DFT results

At the r2SCAN level, BaNa4O3 (C2/m) shows an atomic volume of 16 Å3/atom.

At the r2SCAN+rVV10 level, the (011) surface of BaSiH2 (Pnma) shows an E_vac − EF of 2.8 eV.

At the r2SCAN level, TaSnSe2 (P-6m2) shows a mass per unit volume of 8.04 g cm⁻³, an energy above the convex hull of competing phases of 22 meV per atom, an atomisation energy per atom of 4.75 eV atom⁻¹ and a DOS at EF of 0.31 per eV per atom.

According to r2SCAN, the (001) surface of PtLaGe2 (Immm) has an E_vac − EF of 3.1 eV.

At the band alignment in G0W0 (on r2SCAN's bands) level, the (100) surface of TlSbO2 (P2_1/m) shows a G₀W₀ ionization energy (IE) of the lowest-energy facet of 5.97 eV and an EA (G0W0) of 2.58 eV.

According to golden rule with model ε(q) on k·p from HSE with spin-orbit coupling, exact exchange interpolated by composition, Ga3InSb4 with −1.2% applied strain has a base-10 logarithm of the direct electron Auger coefficient of -28.65 cm⁶/s and a log₁₀ of the direct h-h-e Auger–Meitner coefficient Cp of -27.40 cm⁶/s.

At the r2SCAN+rVV10 level, the (110) surface of half-Heusler PtTiSb shows a surface energy γ of 1.1 J/m².

According to the learned potential PET-MAD (on structures that it relaxed and DFT didn't), Lu2CaS4 (Imma) (ion: Ca, by: vacancy) has a calcium vacancy migration energy Em (machine-learning interatomic potential) of 0.63 eV.

According to r2SCAN, the (111) surface of PtNd (Cmcm) has an E_vac − EF of 3.2 eV.

According to r2SCAN+rVV10, the (001) surface of AuScBa2Si2 (P-4m2) has a surface energy γ of 0.3 J/m².

Experimentally, Mg3NF3 (Pm-3m) has a density of 3.18 g/cm³ (cubic, X-ray density, powder X-ray diffraction). At the r2SCAN level, Mg3NF3 (Pm-3m) shows a mass per unit volume of 3.21 g cm⁻³, an energy above the convex hull of competing phases of -15 meV per atom and an atomisation energy per atom of 4.61 eV atom⁻¹.

According to r2SCAN, RhGeAs (Pmn2_1) has a DOS at EF of 0.193 per eV per atom.